[SevenNet-0+D3(BJ) (machine-learned potential)] SnIn2CaO6 in #146, neutral In monovacancy (V_In) (site 1 of 2), 30-atom supercell, elemental reference states (remark: doubtful: the cell, or its vacuum, may be too small for this result): ΔE_f = 7.88 eV
[r2SCAN] MgMoF5 in C2/c, neutral F vacancy (site 1 of 3), 28-atom cell, from the pure elements (remark: not the ground state; doubtful: the run may have ended in a false, metastable or unconverged electronic or spin state): ΔE_f = 5.65 eV
[PET-OMAD-S (machine-learned potential)] Ag5Cu6Al in Cm, neutral Ag vacancy (next to 7 Ag and 6 Cu), 36-atom cell, from the pure elements: ΔE_f = 1.28 eV
[PBEsol] In4P2AsSb in #8, neutral Cu at an interstitial site (Cu_i), 32-atom supercell, elemental reference states (remark: doubtful): ΔE_f = 1.34 eV
[r2SCAN+rVV10] Ga7Fe5Sc in #8, neutral Fe monovacancy (V_Fe) (next to 3 Fe and 7 Ga), 26-atom supercell, elemental reference states (remark: doubtful: it includes the strain energy of another functional's geometry): ΔE_f = 1.29 eV
[PET-OMat-S (machine-learned potential)] NiIr9Ru2 in #123, neutral Ni monovacancy (V_Ni), 48-atom supercell, elemental reference states: ΔE_f = 1.66 eV
[r2SCAN+D3(BJ)] CdZn3SnO6 in R3m, neutral Cd-on-Zn antisite (site 3 of 3), 33-atom cell, from the pure elements: ΔE_f = 0.43 eV
[LDA] Zr2Sn in I4/mcm, neutral Sn vacancy, 24-atom cell, Zr-rich (remark: doubtful: it includes the strain energy of another functional's geometry): ΔE_f = 2.01 eV